Calculated properties

B2GP-PLYP-D3(BJ)//ωB97X-D3(BJ) gives the gas-phase dissociative electron attachment e⁻ + SiMeI → SiMe⁻ + I (remark: not checked against measurements) a thermochemical threshold energy at 0 K of 2.32 eV.
ωB97M-V//ωB97X-D3(BJ) predicts that the gas-phase DEA channel B(OH)2 + e⁻ → B(OH) + OH⁻ (remark: not checked against measurements) has a thermochemical threshold energy at 0 K of 2.36 eV.
ωB97M-V//ωB97X-D3(BJ) predicts that the gas-phase DEA channel Fe(NO)2 + e⁻ → Fe(NO) + NO⁻ (remark: not checked against measurements; spin-contaminated; a ground state's spin is unsure) has a thermochemical threshold energy at 0 K of 2.27 eV.
ωB97M-V//ωB97X-D3(BJ) predicts that the dipolar dissociation (DD) channel e⁻ + BH(CO) → H⁻ + [B(CO)]⁺ + e⁻ (gas phase) (remark: not checked against measurements) has a thermochemical threshold energy at 0 K of 12.16 eV.
PBE0-D3(BJ)//ωB97X-D3(BJ) gives the gas-phase dissociative ionization e⁻ + SiMe3(O2CH) → SiMe3 + O2CH⁺ (rearranged) + 2 e⁻ (remark: not checked against measurements) a thermochemical threshold energy at 0 K of 12.74 eV.
CCSD(T)//ωB97X-D3(BJ) predicts that the gas-phase dissociative electron attachment e⁻ + WOBr4 → WOBr3 + Br⁻ (remark: not checked against measurements; some of this molecule's thresholds have a large triples correction) has a thermochemical threshold energy at 0 K of -1.20 eV.
CCSD(T)//ωB97X-D3(BJ) gives the gas-phase dissociative ionization e⁻ + dmap → (CH3)2NCH2CHO + CH3⁺ + 2 e⁻ (parent molecule: 1-dimethylamino-2-propoxyl radical) (remark: not checked against measurements) a thermochemical threshold energy at 0 K of 10.16 eV.
r2SCAN-D4//ωB97X-D3(BJ) predicts that the dissociative (e,2e) ionization of gas-phase BH(NH3) to NH3⁺ and neutral BH (remark: not checked against measurements; a ground state's spin is unsure) has a thermochemical threshold energy at 0 K of 11.08 eV.
ωB97M-V//ωB97X-D3(BJ) gives the electron-attachment-induced cleavage of vapor-phase PbOCl into neutral PbO and the atomic chlorine anion (remark: not checked against measurements; unsure, as CCSD(T) disagrees) a thermochemical threshold energy at 0 K of -1.53 eV.
B2GP-PLYP-D3(BJ)//ωB97X-D3(BJ) gives the dipolar dissociation (DD) channel e⁻ + ZnH(CF3) → [CF3]⁻ + [ZnH]⁺ + e⁻ (gas phase) (remark: not checked against measurements) a thermochemical threshold energy at 0 K of 9.31 eV.
ωB97M-V//ωB97X-D3(BJ) gives the gas-phase dissociative electron attachment e⁻ + TeH(NMe2) → Te(NMe2) + H⁻ (remark: not checked against measurements) a thermochemical threshold energy at 0 K of 1.76 eV.
CCSD(T)//ωB97X-D3(BJ) gives the gas-phase ion-pair formation e⁻ + CH3C≡CH → CH2C≡CH⁺ + H⁻ + e⁻ (parent molecule: propyne) (remark: not checked against measurements) a thermochemical threshold energy at 0 K of 11.83 eV.
ωB97M-V//ωB97X-D3(BJ) gives the gas-phase dissociative electron attachment e⁻ + Al(NCO) → Al⁻ + NCO (remark: not checked against measurements) a thermochemical threshold energy at 0 K of 5.03 eV.
B2GP-PLYP-D3(BJ)//ωB97X-D3(BJ) predicts that the gas-phase dissociative ionization e⁻ + CoMe(CO)4 → CoMe(CO)3 + CO⁺ + 2 e⁻ (remark: not checked against measurements; a ground state's spin is unsure) has a thermochemical threshold energy at 0 K of 15.78 eV.
ωB97M-V//ωB97X-D3(BJ) gives the gas-phase dissociative electron attachment e⁻ + Me2NNH2 → CH3NNH2 + CH3⁻ (parent molecule: 1,1-dimethylhydrazine) (remark: not checked against measurements) a thermochemical threshold energy at 0 K of 2.63 eV.
B2GP-PLYP-D3(BJ)//ωB97X-D3(BJ) predicts that the gas-phase ion-pair formation e⁻ + n-C5H12 → CH3CHCH2CH2CH3⁺ + H⁻ + e⁻ (parent molecule: pentane) (remark: not checked against measurements) has a thermochemical threshold energy at 0 K of 10.61 eV.